First-principles data

- LiAlO2 [C2/c], ion: O, by: vacancy, directions: 3: a learned potential (on structures that it relaxed and DFT didn't) 3D percolation barrier for oxygen vacancy hopping, computed with a machine-learning force field (MLFF) 1.89 eV
- Sc6B8NCl [R3m, No. 160]: DFT (r2SCAN) atomic volume 11.2 A^3/atom
- CuTaO3 [P21/c], (21-1) surface: r²SCAN+U+rVV10 surface energy 1.04 J/m2
- Ba3Nb2VO9(01-12) surface [P-3m1, No. 164], slab: large: the study of adsorption in HSE06 (starting from r²SCAN's structures) ΔE_ads(CO) at the HSE06 level -0.86 eV
- HoBeSi [P-6m2, No. 187]: DFT (r2SCAN) atomic volume 17.2 A^3/atom
- Tl2TiNb12O33 [Cmmm, No. 65]: DFT (r2SCAN) atomic volume 14.9 A^3/atom
- MnSn2 [I4/mcm]: r²SCAN+rVV10 formation energy -0.04 eV atom⁻¹ [expt.: formation enthalpy -27.4 kJ/mol (tetragonal, 298 K)]
- Ti4C2S3 [P63/mmc]: DFT (r2SCAN) crystallographic density D_x 4.04 g/cc, ΔE vs. competing phases 124 meV/atom, cohesive energy 6.04 eV atom⁻¹, total DOS at the Fermi energy 0.62 per eV per atom